DFT results

first intermediate in the aqueous cleavage of the Si-N bond of Si(NH2)3-NHSiH3 (a cluster model of silicon nitride) by water (helped by NH4⁺), 3 further explicit waters, etchant at 1 mol/L, associative path; at this point: adduct; ωB97M-V/SMD//B3LYP-D4; Si-N Wiberg bond order (bond to the leaving group) 0.75; intrinsic atomic orbital charge on the central Si 1.72 e; intrinsic atomic orbital charge on the leaving N -1.18 e; Si-O Wiberg bond order (new bond) 0.58